Calculated properties

According to transition-state theory on HSE06-D3(BJ)//r2SCAN+rVV10, the reaction MoO2Cl2 → MoO2Cl2* (in which the surface's O-Si bond parts) at a full inhibitor layer of aniline (bound by aniline → C6H6N* + H*; 1.4 per nm²), less one molecule per cell, on amorphous SiO2 dried to 1.4 free OH per nm², with strained Si atoms exposed (1.45 nm² periodic slab, gas held at 10 Pa) (remark: not checked against measurements; an unconfirmed saddle; its electronic state is in doubt; one patch of a glass that a learned potential made; the product can fall back, so it assumes a further step that takes 1 s; the slab has a lower form; with estimated vibrations) has a log10 of the net rate per site in s⁻¹ at 250 °C, ignoring competing reactions of 3.9, a log10 of the net rate per site in s⁻¹ at 400 °C, ignoring competing reactions of 2.3 and a log10 of the net rate per site in s⁻¹ at 550 °C, ignoring competing reactions of -0.5.